1. elementary step CH3CH* → CH3* + CH* over Si/Ti-terminated C54-TiSi2(131) with lattice axes ordered a < b < c: rev-vdW-DF2 (remark: this method missed its lab check) activation barrier from the adsorbed reactant 1.29 eV
2. bare Pt(111), C atom (in C2H5Al; bonded to 2 H, C and Al) of reacted AlEt3 (split into C2H5Al (on Pt) and 2 × C2H5 (on Pt)), coverage 0.94 per nm²: r2SCAN+rVV10 (remark: other products may be lower) bond length C-H 1.09 Å, bond length C-C 1.54 Å, bond length C-Al 1.96 Å, height above the adsorbate-free surface's top heavy atom 3.8 Å
3. W3 adsorbed on the α-cristobalite SiO2(101) surface with 4.9 Si-H groups per nm², lowest in energy among the heaped or upright isomers: r2SCAN+rVV10 shortest W-W distance within the cluster 2.22 Å, shortest distance to a surface H atom 2.14 Å, net Bader charge on the cluster 0.10 e, net Hirshfeld spin moment on the cluster 0.1 μB, adhesion energy against the free cluster frozen in this shape (positive if bound) 0.81 eV
4. bare AlN(10-10) following chlorine adsorption, 13.0 × 10¹⁴ cm⁻² Cl added, reaction HCl(g) → Cl(surface) + 1/2 H2(g), lateral cell area of 0.93 nm²: rev-vdW-DF2//r2SCAN+rVV10 (remark: not checked against measurements; a rebuilt layer, which a real surface needn't reach) mean reaction energy (from zero up to this coverage) -0.42 eV